DFT results

Within r²SCAN on PBEsol geometries, randomly distributed Pd_Cu substitutional defects in copper (No. 225) (25.0 for every 100 atomic sites of the perfect crystal) is found to have an estimated relative weight of Cu states in the Fermi-level PDOS of 58 % and an estimated relative weight of Pd states in the Fermi-level PDOS of 42 %.
Randomly distributed Si_Al substitutional defects in copper dialuminide (No. 140) (c = 2.9/100 per lattice site, or 4% relative to Al sites only) was studied in r²SCAN on PBEsol geometries, where its estimated relative weight of Cu states in the Fermi-level PDOS equals 54 %, its estimated relative weight of Al states in the Fermi-level PDOS equals 43 % and its estimated relative weight of Si states in the Fermi-level PDOS equals 3 %.
Within r²SCAN on PBEsol geometries, randomly distributed Si_Al substitutional defects in nickel monoaluminide (No. 221) (c = 25.0/100 per lattice site, or 50% relative to Al sites only) is found to have an estimated relative weight of Ni states in the Fermi-level PDOS of 86 %, an estimated relative weight of Al states in the Fermi-level PDOS of 5 % and an estimated relative weight of Si states in the Fermi-level PDOS of 9 %.
Within r²SCAN on PBEsol geometries, randomly placed Cu vacancies in Cu2Al3 (P-3m1) (6.0 per 100 lattice sites, or 15% of the Cu sites) is found to have an estimated relative weight of Al states in the Fermi-level PDOS of 41 % and an estimated relative weight of Cu states in the Fermi-level PDOS of 59 %.
Within r²SCAN on PBEsol geometries, randomly distributed Nb_Al substitutional defects in aluminum (No. 225) (12.0 for every 100 atomic sites of the perfect crystal) is found to have an estimated relative weight of Al states in the Fermi-level PDOS of 39 % and an estimated relative weight of Nb states in the Fermi-level PDOS of 61 %.
Within r²SCAN on PBEsol geometries, fluorine atoms inserted at random interstitial positions in zirconium trialuminide (No. 139) (Strukturbericht D023, 5.8 defects/100 lattice sites) is found to have an estimated relative weight of Zr states in the Fermi-level PDOS of 73 %, an estimated relative weight of Al states in the Fermi-level PDOS of 25 % and an estimated relative weight of F states in the Fermi-level PDOS of 2 %.